DFT results

r²SCAN+DMFT at 600 K with a fixed double counting, paramagnetic, from the conductivity under 0.5 eV gives Zr3Fe8Sn (R3m, rhombohedral) an effective plasma frequency ωp from the DMFT optical spectral weight below 0.5 eV of 4.23 eV.
HSE06 predicts that stannite copper zinc silicon sulfide (I-42m, tetragonal) has a magnetization M of 0.0 μ_B/atom.
HSE06 gives melilite-type Sm2Be2GeO7 (remark: 4f levels left out) a theoretical direct band gap of 6.37 eV and a theoretical band gap with SOC of 6.34 eV.
AMSET without the carriers' screening of phonons (r²SCAN's bands fitted to HSE06's, with spin-orbit coupling) gives MgBeGe2As4 (I-4) an AMSET-calculated hole mobility μh at 900 K of 64 cm2/V·s, a (S²σ)_max for hole doping (AMSET, T = 900 K) of 48.3 μW/(cm K²), an AMSET-predicted Seebeck coefficient α at nh = 10¹⁹ cm⁻³ and T = 900 K of 444 uV/K, a figure of merit zT at 900 K and optimal hole doping, using an assumed value of κl of 1.79, a second-best-axis μp at 900 K computed with AMSET of 64 cm2/V·s and a 1/τ_POP (holes, pure crystal, 900 K) of 41.4 per ps.
When Na2SiO3 (Cmc21) is measured, the density is 2.61 g/cm³ (orthorhombic, 293 K). r2SCAN gives sodium metasilicate (Cmc21, orthorhombic) a density of 2.67 g/cc, an E_hull (compound itself excluded from the hull) of -47 meV per atom and a cohesive energy Ec of 5.11 eV atom⁻¹.
HSE06 gives Al2Si2O7 (C2/c, monoclinic) an average volume per atom of 11 Å³/atom.
r2SCAN predicts that the ZrFe3 (01-15) surface (R-3m, rhombohedral) has a surface energy σ of 2.4 J m-2.
phonons at Γ and the response to a field (r²SCAN+rVV10) gives ZnIn2SnP4 (I-42m, tetragonal) an εs (AMSET input) of 12.6 and an effective polar optical phonon energy of 41 meV.
linear response in PBEsol predicts that Sc3Mg2Pd3 (P63/mcm, hexagonal) has a λe-ph of 0.55.
r²SCAN+rVV10 predicts that HgZn2Te3 (Cc, monoclinic) has an average volume per atom of 30 Å³/atom.
r2SCAN gives strontium-intercalated graphite (SrC6) a formation energy of -0.1 eV atom⁻¹.
r2SCAN gives MnFeCo2 (Fm-3m) a theoretical band gap of 0.0 eV.